DFT results

3-layer WSe2 with AbA BcB AbA stacking, stacking notation starts at the bottom, capitals mark anions
functional: HSE06-D3(BJ) on r2SCAN+rVV10 geometries
remark: not checked against measurements
potential step ΔV (upper minus lower vacuum): 0.0 mV
OOP 2D polarization (positive when pointing up): 0.000 pC/m

a 5-layer stack of WS2 in AbA BcB CaC AcA BaB stacking, sites lettered from the bottom, anions in capitals
functional: HSE06-D3(BJ) on r2SCAN+rVV10 geometries
remark: not checked against measurements
potential step ΔV (upper minus lower vacuum): -49.7 mV
OOP 2D polarization (positive when pointing up): -0.440 pC/m

5-layer stack of BN in Ab Ca Bc Ca Ac stacking, stacking notation starts at the bottom, capitals mark anions
functional: HSE06-D3(BJ) on r2SCAN+rVV10 geometries
remark: not checked against measurements
potential step ΔV (upper minus lower vacuum): -113.4 mV
OOP 2D polarization (positive when pointing up): -1.004 pC/m

5-layer stack of MoS2 in AbA BcB CaC BcB AbA stacking, stacking notation starts at the bottom, capitals mark anions
functional: HSE06-D3(BJ) on r2SCAN+rVV10 geometries
remark: not checked against measurements
potential step ΔV (upper minus lower vacuum): 0.0 mV
OOP 2D polarization (positive when pointing up): 0.000 pC/m